TiSi2 (Fddd), substrate-free layer, 1.24 nm thick, parallel to the (111) plane, a < b < c setting, 20 atomic layers, Si-terminated on both faces with the cut 0.28 Å above the next Si layer, ordered O adlayer of 4.4 atoms/nm² on the top face, 300 K, current along [1-10] by DFT-r2SCAN (remark: not checked against measurements; partly reconstructed from the ideal cut; for the clean film: partly reconstructed from the ideal cut) → ratio to the clean film's ballistic conductance (along the same crystal direction) 0.926
CuAl2 (I4/mcm), substrate-free layer, 1.12 nm thick, parallel to the (101) plane, 18-atomic-layer slab, both surfaces Al-terminated, unrelaxed spacing of 0.34 Å to the subsurface Cu layer, ordered F adlayer (4.3 atoms/nm²) on the top surface, T = 300 K, transport along [010] by PBEsol on rescaled r²SCAN geometries (remark: not checked against measurements; for the clean film: partly reconstructed from the ideal cut) → ratio to the clean film's ballistic conductance (along the same crystal direction) 0.818